PBEsol gives a (110) slab of K<sub>2</sub>Li<sub>2</sub>SnTe<sub>4</sub> [Fmm2] (17.3 Å thin film) an electron affinity χ of 4.3 eV. HSE06 predicts that the (10-10) surface of Tl2ZrF6 [P-3m1] (15.8 Å film) has an electron affinity χ of 1.7 eV. HSE06 gives a (100) slab of CuLaS<sub>2</sub> [Pnma] (21.5 Å thin film) an electron affinity χ of 3.1 eV. HSE06 predicts that a (001) slab of KO<sub>6</sub>ScTi<sub>2</sub> [C2/c] (11.7 Å thin film) has an electron affinity χ of 1.9 eV. LDA predicts that a (11-20) slab of LiNbO3-type MgO<sub>3</sub>Sn (7.9 Å thin film) has an electron affinity χ of 5.7 eV. SOGGA predicts that a (010) slab of Ca<sub>5</sub>O<sub>6</sub>Sr [C2/m] (15.4 Å thin film) has an electron affinity χ of 1.4 eV. r2SCAN+D4 gives a (100) slab of Hg<sub>2</sub>MgSe<sub>5</sub>Zn<sub>2</sub> [I-4m2] (6.2 Å thin film) an electron affinity χ of 4.1 eV. PBEsol predicts that a (010) slab of AsCdPPb [Cc] (8.6 Å thin film) has an electron affinity χ of 4.5 eV. optPBE-vdW predicts that a two-dimensional structure of GeS (remark: doubtful) has an electron affinity χ of 4.1 eV. HSE06+D3(BJ) gives a two-dimensional structure of BiFS [Pnma] (N = 2 layers) an electron affinity χ of 3.7 eV. HSE06 gives a (11-20) slab of BiCuS<sub>2</sub> [R-3m] (4.2 Å thin film) an electron affinity χ of 2.9 eV. HISS+SOC predicts that the (010) surface of RbTlO [C2/m] (11.0 Å film) has an electron affinity χ of 1.5 eV.